Simulation summary

AlPtCaSr (R3m, No. 160)
functional: SevenNet-l3i5 (machine-learned potential)
modulus of rigidity (Hill average): 7.51 GPa
isotropic Young's modulus in the Voigt–Reuss–Hill (VRH) scheme: 20.05 GPa
C11: 46.98 GPa
C12: 29.20 GPa
C13: 9.27 GPa
C33: 20.47 GPa

Zn$_2$AuLuY$_2$ (P$\bar{3}$m1, No. 164)
functional: PBEsol+SOC
density of states N(E) averaged over approximately E$_F$ ± 0.2 eV: 0.709 states/eV per atom